{"compound": "YZnSn", "space_group": "P6_3/mmc", "system": "wavelength: 633, thickness: 10", "method": "r²SCAN+rVV10, for the best-conducting or the mean polarisation", "remark": "above a zero of ε1 at 0.47 eV that is too damped to count", "lowest plasmon energy (best-conducting or mean polarization) [eV]": 13.79}
{"compound": "Ag2CuSbTe4", "space_group": "I-42m", "method": "r²SCAN+rVV10, for the best-conducting or the mean polarisation", "remark": "above a zero of ε1 at 0.67 eV that is too damped to count", "lowest plasmon energy (best-conducting or mean polarization) [eV]": 13.95}
{"compound": "Mn2Ni5Ge", "space_group": "Pbam", "method": "r²SCAN, for the best-conducting or the mean polarisation", "remark": "above a zero of ε1 at 1.34 eV that is too damped to count", "lowest plasmon energy (best-conducting or mean polarization) [eV]": 15.96}
{"compound": "Bi5O2S5", "space_group": "C2/m", "method": "r²SCAN, for the best-conducting or the mean polarisation", "remark": "above a zero of ε1 at 0.43 eV that is too damped to count", "lowest plasmon energy (best-conducting or mean polarization) [eV]": 17.94}